Cu(111) (clean) vs. a-SiO2 (4.1 OH nm⁻²), initial uptake of MoCl5 after the inhibitor pyridine (100 Pa; a layer with a one-molecule gap in each cell wherever it stays), precursor partial pressure 10 Pa | transition-state theory on rev-vdW-DF2//r2SCAN+rVV10 (no better than guessing on published processes) (remark: this method missed its lab check on sticking probabilities; first steps on ideal surfaces, not a film's selectivity; one patch of a glass that a learned potential made; the slab has a lower form; this approach missed its lab check on selectivity) | log10 of the uptake rate ratio of Cu(111) to SiO2 at 250 °C 2.0 | log10 of the uptake rate ratio of Cu(111) to SiO2 at 400 °C 2.5 | log10 of the uptake rate ratio of Cu(111) to SiO2 at 550 °C 1.9